the mercury magnesium zinc sulfide Hg$_2$MgZn$_3$S$_6$ (Cm) (+2.25% shear deformation between [001] and [010]) was studied in PET-OMat-S (machine-learned potential), where its frequency of the lowest Γ-point optical mode (negative values denote imaginary frequencies) equals 25.20 cm-1. CoFe$_8$ intermetallic (I4/mmm) was studied in DFT-r2SCAN, where its frequency of the lowest Γ-point optical mode (negative values denote imaginary frequencies) equals 198.6 cm-1. Within DFT-PBEsol, the scandium copper silicide Sc$_2$CuSi$_2$ (P4/mbm) is found to have a frequency of the lowest Γ-point optical mode (negative values denote imaginary frequencies) of 96.04 cm-1, a phonon resistivity ρ$_{ph}$ perpendicular to c at T = 300 K of 37.98 μΩ cm, a phonon-limited electrical resistivity ρ$_c$ at 300 K of 34.63 μΩ cm, an electron-phonon coupling constant λ of 0.362 and a mean free path of electrons at 300 K of 4.871 nm. ordered Hg$_{0.25}$Zn$_{0.75}$Se$_{0.25}$Te$_{0.75}$ (R3m) (at p = 2 GPa) was studied in PET-MAD-S 1.6 (machine-learned potential), where its frequency of the lowest Γ-point optical mode (negative values denote imaginary frequencies) equals 20.95 cm-1. the barium magnesium arsenide Ba$_3$Mg$_2$As$_4$ (C2/m) (at p = 6 GPa) was studied in PET-OMAD-S+D3(BJ) (machine-learned potential), where its frequency of the lowest Γ-point optical mode (negative values denote imaginary frequencies) equals 74.65 cm-1. ordered ZrSiTe$_{0.5}$Se$_{0.5}$ (P4mm) was studied in DFT-PBEsol, where its frequency of the lowest Γ-point optical mode (negative values denote imaginary frequencies) equals 93.35 cm-1. MgPb3Sn2Se6 (P3m1) (+3.6% shear strain between [11-20] and [1-100]) was studied in DFT-PBEsol, where its frequency of the lowest Γ-point optical mode (negative values denote imaginary frequencies) equals 28.83 cm-1. AuAg$_2$In intermetallic (I4/mmm) was studied in MACE-MPA-0 (machine-learned potential), where its frequency of the lowest Γ-point optical mode (negative values denote imaginary frequencies) equals 65.02 cm-1.